Calculated properties

At the r2SCAN+rVV10 level, the etch step *RuOF2 + *F → RuOF3(g) (the Ru is an adatom, and takes F from the terrace) on Ru(0001) with a terrace F density of 4.0 per nm² (1.01 nm² cell) (remark: other bonds change too) shows a Ru-F distance at the transition state (a bond that the reaction forms) of 2.44 Å, a Ru-F distance at the transition state (a bond that the reaction breaks, shortest of 3) of 1.99 Å, a Ru-F distance at the transition state (a bond that the reaction breaks, longest of 3) of 3.71 Å and a lower bound on the transition state's imaginary frequency of 110 cm-1.